{"formula": "hexagonal Sc3ZnAl3Ge2", "sg": "P-62m, #189", "xc": "r2SCAN meta-GGA", "volume [Å³ per atom]": 17.6}
{"formula": "InAl3P2As2", "sg": "P3m1", "case": "neutral Al-on-In antisite, 72-atom cell", "xc": "GW (G0W0 from r2SCAN)", "computed widest gap near the Fermi level [eV]": 2.220, "computed gap between filled and empty levels [eV]": 2.220}
{"formula": "tetragonal BaAg2Bi2 (100)", "sg": "P4/nmm, #129", "case": "slab thickness = 9.9 Å", "xc": "r2SCAN+SOC", "work function [eV]": 3.70}
{"formula": "hexagonal La2RuCo3 (10-10)", "sg": "P63/mmc, #194", "case": "slab thickness = 4.4 Å", "xc": "DFT (PBEsol)", "surface energy [J/m²]": 1.21}
{"formula": "cubic Laves phase ZrMo2", "case": "neutral Zr_Mo, 24-atom cell, Zr-rich growth conditions", "xc": "WC", "remark": "doubtful: it includes the strain energy of another functional's geometry", "formation energy [eV]": 0.33}
{"formula": "rhombohedral YPt2Pd3 (0001)", "sg": "R-3m, #166", "case": "slab thickness = 7.0 Å", "xc": "HSE06 hybrid DFT", "remark": "doubtful: it includes the strain energy of another functional's geometry", "surface energy [J/m²]": 1.47}
{"formula": "MgV2Cl6", "sg": "C2/m", "case": "sheet, 1 layer", "xc": "rVV10", "remark": "not the ground state", "computed band gap [eV]": 1.48}
{"formula": "tetragonal HfTa2Ge2", "sg": "P4/mbm, #127", "xc": "DFT (PBEsol)", "elastic constant C33 [GPa]": 292.9, "elastic constant C44 [GPa]": 122.2, "Poisson's ratio (Hill average)": 0.257, "longitudinal speed of sound in a polycrystal [km/s]": 4.937, "transverse speed of sound in a polycrystal [km/s]": 2.825, "elastic Debye temperature [K]": 364.8}